First-principles data

With r²SCAN+rVV10, we obtain for the reaction Ti(NMe2)4 → Ti(NMe2)3* + NMe2* (dissociative adsorption) on bare Si(100) showing the p(2×2) buckled-dimer structure (1.18 nm² cell) (remark: crowded by its periodic images) a zero-point vibrational contribution to the activation energy out of the adsorbed precursor state of -0.02 eV and a zero-point vibrational energy (ZPVE) correction to the TS energy, relative to the separated reactants of 0.06 eV.

Calculations on the etch step (*O)3Si(OCH3) + HF(g) → (*O)2SiF(OCH3) + *OH (HF breaking the Si-O back bond) on (101) surface of α-cristobalite SiO₂ with a single-silanol density of 4.9 nm⁻² (1.63 nm² cell) with r²SCAN+rVV10 yield a barrier ZPE correction (referenced to the adsorbed initial state) of -0.06 eV, a zero-point vibrational energy (ZPVE) contribution to the transition state energy relative to isolated reactants of 0.02 eV, a ΔZPE_ads (before reaction) of 0.08 eV and a zero-point energy correction to the reaction energy relative to the separated reactants of 0.10 eV.

With r²SCAN+rVV10, we obtain for the reaction Cl* + H* → HCl(g) (recombinative desorption) at neighbouring atoms of two dimers in one row (Si-Cl and Sn-H) on otherwise clean Si(001)-2×1 (2.36 nm² cell) (remark: the saddle may be that of another motion) a ZPE correction to the barrier of -0.02 eV.

Calculations on the reaction O-GaEt2* + H2O → O-GaEt(OH)* + C2H6 (co-reactant's ligand exchange; following O-H* + GaEt3 → O-GaEt2* + C2H6; the grafted Ga is bonded to one O and one OH of the surface) on hydroxylated wurtzite ZnO(0001), with 5.6 bridging OH per nm² (1.08 nm² cell) with r²SCAN+rVV10 (remark: the polar slab has an unscreened field; the saddle covers only a later part of the step) yield a zero-point vibrational contribution to the activation energy out of the adsorbed precursor state of -0.12 eV and a zero-point vibrational energy (ZPVE) correction to the TS energy, relative to the separated reactants of 0.02 eV.

With r²SCAN+rVV10, we obtain for the reaction CoCp(CO)2 → Co(C5H5)(CO)* + CO* (dissociative adsorption) on clean molybdenum (110) surface (1.12 nm² cell) a zero-point vibrational contribution to the activation energy out of the adsorbed precursor state of -0.03 eV, a zero-point vibrational energy (ZPVE) correction to the TS energy, relative to the separated reactants of -0.10 eV, a ΔE_ZPE of adsorption, prior to reaction of -0.06 eV and a ZPE correction to the reaction energy, separated reactants → product of -0.08 eV.

With r²SCAN+rVV10, we obtain for the reaction Al (adatom) + Si (top layer) → Al (top layer) + Si (adatom) (an adatom's exchange into the top layer) on adsorbate-free Si₀.₅Ge₀.₅(001)-(2×1) with its in-plane lattice constrained to that of Si (−2.0%) (2.36 nm² cell) (remark: one random arrangement of the alloy) a ZPE correction to the barrier of -0.03 eV and a zero-point energy correction to the reaction energy of -0.02 eV.

With r²SCAN+rVV10, we obtain for the reaction SiMe3(NMe2) → SiMe3* + NMe2* (dissociative adsorption) on bare Ge(100) showing the p(2×2) buckled-dimer structure (1.28 nm² cell) a zero-point vibrational contribution to the activation energy out of the adsorbed precursor state of -0.02 eV, a zero-point vibrational energy (ZPVE) correction to the TS energy, relative to the separated reactants of -0.02 eV, a ΔE_ZPE of adsorption, prior to reaction of 0.01 eV and a ZPE correction to the reaction energy, separated reactants → product of 0.00 eV.

With r²SCAN+rVV10, we obtain for the reaction PH3(g) → PH2* + H* (dissociative adsorption; PH2 goes to the Si atom and H to the Ga atom) at the two atoms of one dimer (bare Si and bare Ga) on clean silicon (001) surface with a 2×1 reconstruction (2.36 nm² cell) (remark: the adsorbed state is at another site) a zero-point vibrational contribution to the activation energy out of the adsorbed precursor state of -0.14 eV and a ΔE_ZPE of adsorption, prior to reaction of 0.09 eV.

Calculations on the etch step *IrO2 + *O → IrO3(g) (the Ir is an adatom, and takes O from the terrace) on Ir(111) + 3.9 O nm⁻² (terrace) (1.02 nm² cell) with r²SCAN+rVV10 (remark: its electronic state is in doubt) yield a ΔZPE of the barrier of -0.03 eV.

Calculations on the reaction NH3(g) + H* → NH2* + H2(g) (exchange with a surface group; the two bonds swap partners) at a surface Si atom on H-covered 4H-SiC(0001) (0.98 nm² cell) with r²SCAN+rVV10 yield a zero-point vibrational contribution to the activation energy out of the adsorbed precursor state of -0.04 eV, a zero-point vibrational energy (ZPVE) correction to the TS energy, relative to the separated reactants of -0.01 eV, a ΔE_ZPE of adsorption, prior to reaction of 0.02 eV and a zero-point vibrational energy (ZPVE) correction to the reaction energy between separated reactants and separated products of -0.18 eV.

Calculations on the reaction GaCl3(g) + H* → GaCl2* + HCl(g) (exchange with a surface group; the two bonds swap partners) at a surface Ge atom next to Ge on Si(001)-2x1:H (2.36 nm² cell) with r²SCAN+rVV10 yield a zero-point vibrational contribution to the activation energy out of the adsorbed precursor state of -0.09 eV, a zero-point vibrational energy (ZPVE) correction to the TS energy, relative to the separated reactants of -0.08 eV, a ΔE_ZPE of adsorption, prior to reaction of 0.01 eV and a zero-point vibrational energy (ZPVE) correction to the reaction energy between separated reactants and separated products of -0.04 eV.

With r²SCAN+rVV10, we obtain for the etch step (*N)2SiF2 + HF(g) + NH3(g) → (*N)SiF3 + *NH + NH3(g) (HF breaking the Si-N back bond, with NH3 as the proton's relay; once the site has reacted with 1 HF) on β-Si3N4(10-10) with 4.5 NH2 and 4.5 NH per nm² (1.32 nm² cell) (remark: the saddle covers only part of the step) a ZPE correction to E_a (from the adsorbed state) of -0.02 eV and a ZPE correction to E_TS (referenced to separated reactants) of 0.14 eV.

Calculations on the reaction PH3(g) + H* → PH2* + H2(g) (exchange with a surface group; the two bonds swap partners) at a surface Si atom on H-terminated Si₀.₇₅Ge₀.₂₅(001)-(2×1) at the in-plane lattice parameter of Si (−1.0% strain) (2.36 nm² cell) with r²SCAN+rVV10 (remark: one random arrangement of the alloy) yield a zero-point vibrational contribution to the activation energy out of the adsorbed precursor state of -0.09 eV, a zero-point vibrational energy (ZPVE) correction to the TS energy, relative to the separated reactants of -0.05 eV, a ΔE_ZPE of adsorption, prior to reaction of 0.05 eV and a zero-point vibrational energy (ZPVE) correction to the reaction energy between separated reactants and separated products of -0.10 eV.

With r²SCAN+rVV10, we obtain for the reaction N-H* + MoO2Cl2 → N-MoO2Cl* + HCl (first ligand exchange) on AlN(10-10), with one NH2 on each top Al and one H on each top N (0.93 nm² cell) a zero-point vibrational contribution to the activation energy out of the adsorbed precursor state of -0.15 eV, a zero-point vibrational energy (ZPVE) correction to the TS energy, relative to the separated reactants of -0.04 eV, a ΔE_ZPE of adsorption, prior to reaction of 0.11 eV and a zero-point vibrational energy (ZPVE) correction to the reaction energy between separated reactants and separated products of -0.14 eV.

With r²SCAN+rVV10, we obtain for the reaction C (adatom) + Si (top layer) → C (top layer) + Si (adatom) (an adatom's exchange into the top layer) on adsorbate-free Si₀.₅Ge₀.₅(001)-(2×1) with its in-plane lattice constrained to that of Si (−2.0%) (2.36 nm² cell) (remark: one random arrangement of the alloy) a ZPE correction to the barrier of -0.03 eV and a zero-point energy correction to the reaction energy of -0.02 eV.

With r²SCAN+rVV10, we obtain for the etch step Br2(g) → Br (on 1 Mg) + Br (on 1 O) (Br2 breaking its Br-Br bond) on pristine MgO(100) (1.41 nm² cell) a barrier ZPE correction (referenced to the adsorbed initial state) of -0.01 eV, a zero-point vibrational energy (ZPVE) contribution to the transition state energy relative to isolated reactants of 0.00 eV and a ΔZPE_ads (before reaction) of 0.01 eV.